First-principles data

* clean m-ZrO2(-111), S atom (bonded to H and C, and to Zr of the surface; donating an H bond to O) of intact adsorbed BuSH, coverage 0.75 per nm²: r²SCAN ΔSCF on r²SCAN+rVV10 geometries (remark: not checked against measurements; at best metastable, as a reacted form is lower) core-level S 2p3/2 binding-energy shift (relative to S bonded to H and C in gaseous BuSH) -0.73 eV, initial-state part of the S 2p3/2 shift (relative to S bonded to H and C in gaseous BuSH) 0.92 eV, final-state (screening) part of the S 2p3/2 shift (relative to S bonded to H and C in gaseous BuSH) -1.65 eV
* the aqueous cleavage of the Si-O bond of Si(CH2CH2CF3)(CH3)2-OSiH3 (a cluster model of a silylated oxide or low-k film) by HF2⁻, 3 further explicit waters, etchant at 1 mol/L, associative path: ωB97M-V/SMD//B3LYP-D4 (remark: this method missed its lab check) electronic energy of the reactant complex relative to the separated reactants -28.3 kJ/mol, electronic energy of the first transition state relative to the separated reactants (Si-F forms and 2 H transfers) 20.7 kJ/mol, electronic energy of the intermediate relative to the separated reactants (adduct) 5.0 kJ/mol, electronic energy of the second transition state relative to the separated reactants (Si-O breaks and H transfer) 16.7 kJ/mol, electronic energy of the product complex relative to the separated reactants -36.2 kJ/mol
* corundum (alumina), zirconium substitutional on aluminum paired with a zirconium substitutional on aluminum, in its lowest form at each charge: r²SCAN (remark: the supercell may bias an open shell's anisotropy; not checked against measurements) lowest principal value of the elastic dipole (positive if it expands the crystal) (charge +1, Fermi level at the valence band top) 33.0 eV, middle principal value of the elastic dipole (positive if it expands the crystal) (charge +1, Fermi level at the valence band top) 37.4 eV, highest principal value of the elastic dipole (positive if it expands the crystal) (charge +1, Fermi level at the valence band top) 37.4 eV
* slab model of the orthorhombic Pca21 Hf0.5Zr0.5O2 (101) surface (free-standing, 8 cation layers), polar axis c, Hf and Zr in alternate planes, 1×2 cell, with 3 × (F⁻ added on the positive face and O replaced by F on the negative face) per 74 Å² cell: r²SCAN+rVV10 (remark: not checked against measurements; the bare film is only metastable) change in ionisation energy from the bare film (from the bulk band edge, mean of both faces) 0.78 eV
* Si2N2O (disilicon dinitride oxide), primary knock-on nitrogen atom, sinoite structure, axes c < b < a, bonded to 3 Si, 200-atom cell at 0 K, kicked about 3° off [010], 26° from pointing at a bonded neighbour, on a line that passes 0.6 Å from the N atom 2.8 Å ahead: r²SCAN molecular dynamics greatest kinetic energy of any other atom (after a recoil of 29.7 eV) 8.7 eV
* initially bare GaAs(110), then modified (added Cl: 1.5 per nm²), recoil ejection of AsCl from the surface, kick along the outward normal to the group AsCl as a whole, which has 3 As-Ga bonds to the surface and whose As lies 1.99 Å below the highest atom, 1.35 nm² cell at 0 K: HSE06 on r²SCAN geometries (remark: not checked against measurements) frozen-atom removal energy (to take neutral AsCl far away with every atom frozen) 4.52 eV
* zincblende Si0.5Ge0.5, hydrogen interstitial defect paired with a missing silicon atom, an ordered alloy, net spin 1 μB at charge 0 and 2 μB at charge -1: HISS (remark: the spin is unsure; such values missed their lab check) relaxation energy (charge 0, from the geometry of charge -1) 0.10 eV, Huang Rhys factor (charge 0, from the geometry of charge -1) 10, effective phonon energy (charge 0, along the 0/-1 configuration coordinate) 10 meV, relaxation energy (charge -1, from the geometry of charge 0) 0.18 eV, Huang Rhys factor (charge -1, from the geometry of charge 0) 17, effective phonon energy (charge -1, along the 0/-1 configuration coordinate) 11 meV
* Si substituting for Ga near the Si3N4/GaN interfaces on both polar faces, 4.0 Å into the GaN from interface 2, the N face, (000-1), of GaN against Si3N4, at a site bonded to 4 N, Fermi level at the VBM of GaN, against Si and α-Ga: r²SCAN (remark: one site in one model; not checked against measurements) formation energy (charge +1) -2.73 eV
* pristine tantalum (110) substrate, Si atom (in SiH; bonded to H, and to 4 Ta of the surface) of reacted SiH4 (split into SiH (on Ta) and 3 × H (on Ta)), coverage 0.81 per nm²: r²SCAN ΔSCF on r²SCAN+rVV10 geometries (remark: its lab check passed, but had no case like this; other products may be lower) core-level Si 2p3/2 binding energy (from the Fermi level, calibrated to one measured line) 98.22 eV
* noncrystalline Ta2O5 surface with 4.7 OH per 100 Å², etch step HF(g) → F (on 1 Ta) + H (on 1 OH) (HF splitting its H-F bond, starting over Ta and O), 1.27 nm² cell: r²SCAN+rVV10 (remark: one patch of a glass that a learned potential made; the surface is metastable, as it has a lower form) F-H distance at the transition state (a bond that the reaction breaks) 1.04 Å
* cubic ordered Mg0.25Zn0.75Se (P-43m), barium substitutional on zinc, an ordered alloy: r²SCAN Bader charge of the Ba atom (defect charge 0) 1.43 e
* amorphous GaZnO_x (Ga/Zn = 2/1), Zn atom (bonded to 4 O; 2.39 Å from the defect) at an O vacancy holding one H (charge +1; as H on metal; the missing O was bonded to 2 Ga and 2 Zn; nearest metals Zn at 1.9 Å, Ga at 1.9 Å, Zn at 2.4 Å, Ga at 2.4 Å and Zn at 3.4 Å): r²SCAN (remark: not checked against measurements; a learned potential made the glass; without the cell's charged background, about 0.2 eV higher per unit of positive charge; with the core hole its sign may differ) initial-state Zn 1s binding-energy shift (relative to its element's mean in the defect-free film) 0.50 eV, initial-state Zn 1s binding-energy shift (relative to the same atom without the defect) 0.23 eV
* amorphous-phase InGaZnO4, Ga atom (neighbours O at 1.86, 1.87, 1.91 and 2.19 Å; H at 1.66 Å; nearest metal Zn at 3.03 Å; 1.66 Å from the defect) at an O vacancy holding one H (charge -1; as H on metal; the missing O was bonded to 2 In and 1 Zn; nearest metals In at 1.8 Å, In at 1.9 Å, Zn at 2.2 Å, Ga at 2.8 Å and Ga at 3.0 Å): LAK ΔSCF on r²SCAN geometries (remark: not checked against measurements; a learned potential made the glass; the structure isn't a minimum in HSE06; it may ionize in a larger cell; metals trap two of the electrons, and in HSE06 such forms are almost never as stable as charge +1; without the cell's charged background, about 0.2 eV higher per unit of positive charge) core-level Ga 2p binding-energy shift (relative to its element's mean in the defect-free film) -0.05 eV
* near-interface Si dangling bond with two O and one Si back-bonds at SiO2 on Si(110), 1.4 Å into the amorphous SiO2 from interface 1, total charge 0, reaction: Si• + NH3 → Si-NH2 + H: r²SCAN (remark: one path at one site in one model; the bonds that change differ from those named; the released atom ends up bonded, not free; only one step of a longer route, starting from an intermediate; only H's modes are counted; not checked against measurements) zero-point correction to the forward barrier (with hydrogen) -0.226 eV, zero-point correction to the forward barrier (with deuterium) -0.160 eV, zero-point correction to the reverse barrier (with hydrogen) -0.052 eV, zero-point correction to the reverse barrier (with deuterium) -0.036 eV
* clean Ge(001) 2×1, reaction NH3(g) → NH2* + H* (dissociative adsorption; NH2 goes to the Ge atom and H to the Sn atom) at neighbouring atoms of two dimers in one row (bare Ge and bare Sn), 2.56 nm² cell: r²SCAN+rVV10 length of the new N-Ge bond in the product 1.86 Å, length of the new H-Sn bond in the product 1.72 Å
* pristine (111) facet of Ir, ordered monolayer of the sulfonic acid C8H18O3S (R-SO3H → RSO3* + ½ H2, R = octyl), 5.24 molecules per nm², 1 per cell: BEEF-vdW on rev-vdW-DF2 geometries (remark: this kind of calculation missed its lab check; such changes were mostly too negative) change in work function on coating -3.37 eV
* molybdenite (molybdenum disulfide) (P63/mmc), rhenium substitutional on molybdenum paired with a carbon substitutional on sulfur, 2H polytype, at the measured lattice, charge +1: r²SCAN (remark: such values missed their lab check, which had only other elements) initial-state S 2p binding-energy shift from the perfect crystal (one atom 2.3 Å from the defect's centre) 0.69 eV, initial-state Mo 3d binding-energy shift from the perfect crystal (mean over 2 atoms 2.4 Å from the defect's centre) 0.29 eV, initial-state S 2p binding-energy shift from the perfect crystal (mean over 2 atoms 2.6 Å from the defect's centre) 0.60 eV, initial-state S 2p binding-energy shift from the perfect crystal (mean over 2 atoms 3.1 Å from the defect's centre) 0.59 eV, initial-state Mo 3d binding-energy shift from the perfect crystal (mean over 2 atoms 3.3 Å from the defect's centre) 0.40 eV, initial-state S 2p binding-energy shift from the perfect crystal (one atom 3.5 Å from the defect's centre) 0.34 eV
* clean AlAs(110), reaction GaCl3(g) → GaCl2* + Cl* (dissociative adsorption; GaCl2 goes to the As atom and Cl to the Al atom) at two bonded surface atoms (bare Al and bare As), 1.36 nm² cell: r²SCAN+rVV10 (remark: the saddle may be that of another motion; charges from the smooth valence density) total Bader charge of the atoms that came from the gas (at the transition state) -0.90 e
* Ge(100)-(2×1):H,OH with one of each on every dimer and all OH along the same edge of the row, Al atom (in AlCl2; bonded to 2 Cl, and to 2 O of the surface) of the adsorbed product of the step O-H* + AlCl3 → O-AlCl2* + HCl, coverage 0.78 per nm²: r²SCAN+rVV10 (remark: the product may have lower forms) shortest bond length Al-Cl 2.11 Å, longest bond length Al-Cl 2.13 Å, shortest bond length Al-O (to the surface) 1.72 Å, longest bond length Al-O (to the surface) 1.87 Å, height above the adsorbate-free surface's top heavy atom 0.8 Å
* zinc-blende InP (F-43m), Si on P's site, charge -1, Td symmetry: r²SCAN mean distance from Si to 4 In neighbours (for the defect's Si, 64-site cell, one k-point) 2.531 Å, net spin moment 0 μB
* elementary step AlClF* + * → AlCl* + F* on Ni2Al3(10-11) with Al termination: harmonic transition-state theory on r²SCAN+rVV10//rev-vdW-DF2 (remark: the same calculation in rev-vdW-DF2 missed its lab check on barriers) log10 of the forward rate constant in s⁻¹ (200 °C) 9.3, log10 of the forward rate constant in s⁻¹ (300 °C) 9.9, log10 of the forward rate constant in s⁻¹ (400 °C) 10.3, log10 of the backward rate constant in s⁻¹ (300 °C, per site at unit coverages) 6.9
* S on the N site of a two-Si-coordinated N dangling bond near the Si2N2O/Si(001) interface, 0.4 Å into the amorphous Si2N2O from interface 1: HISS (remark: one site in one model; the defect moves or rebonds away from this site; the same calculation in HSE06 missed its lab check) transition level above valence band of Si (+2/0) 0.02 eV
* Si2CN4 (Aea2), Ru on C's site: r²SCAN Bader charge of the Ru atom (defect charge +2) 1.47 e, Bader charge of the Ru atom (defect charge +1) 1.38 e, Bader charge of the Ru atom (defect charge -1) 1.21 e, Bader charge of the Ru atom (defect charge -3) 1.10 e, Bader charge of the Ru atom (defect charge -4) 0.99 e
* polar orthorhombic (Pca21) Hf0.5Zr0.5O2 with Sr on 3.12% of the cation sites and Ta on 6.25% of the cation sites, stress-free, one quasi-random Zr15Hf14Ta2SrO64 cell, uniform polarization reversal with the polar and spacer layers swapping roles: r²SCAN+rVV10 (remark: this method missed its lab check; real films switch at far lower fields) intrinsic coercive field from the path's steepest slope (forward) 12.8 MV/cm, intrinsic coercive field from the path's steepest slope (backward) 12.8 MV/cm